Computed values

the aqueous equilibrium [PO3(OH)]²⁻ ⇌ [PO4]³⁻ + H⁺; r²SCAN-D4/SMD//B3LYP-D4 with no outer waters and a literature proton hydration energy (remark: the same calculation in ωB97M-V/SMD missed its lab check; the method's mean absolute error on like measurements is 4.0 log units); −log Ka at 25 °C: 23.1
deprotonation of [Ni(NH₂OH)(H₂O)₅]²⁺ in water to give [Ni(NH₂O)(H₂O)₅]⁺ and H⁺, ligand, in any protonation state: hydroxylamine; ωB97M-V/SMD//B3LYP-D4 with 12 explicit outer waters (remark: this method missed its lab check; the method's mean absolute error on like measurements is 1.6 log units); −log Ka at 25 °C: 7.8; ΔrG⦵(25 °C): 44.8 kJ mol⁻¹